## supported Ta_3 cluster on NH2- and NH-covered β-Si3N4(10-10) (4.5 and 4.5 per nm², respectively), lowest-energy flat-lying configuration
r2SCAN+rVV10 results
remark: the flat form isn't level
closest Ta···Ta contact within the cluster: 2.45 Å
d_min(N_surf): 2.18 Å
Q_Bader of the cluster: 1.02 e
net Hirshfeld spin moment of the cluster: 0.8 Bohr magnetons
energy to detach the cluster from the support with its shape held frozen (positive if bound): 4.14 eV

## 3-atom Ta cluster on TiN(111) capped by 1 ML F occupying the N sites of the following layer, most stable isomer identified, with any surface reaction
r2SCAN+rVV10 results
remark: it reacts with the surface, and a lower structure may well be missing; an idealized termination
closest Ta···Ta contact within the cluster: 2.57 Å
d_min(F_surf): 1.88 Å
Q_Bader of the cluster: 1.75 e
net Hirshfeld spin moment of the cluster: 0.0 Bohr magnetons
energy to detach the cluster from the support with its shape held frozen (positive if bound): 9.33 eV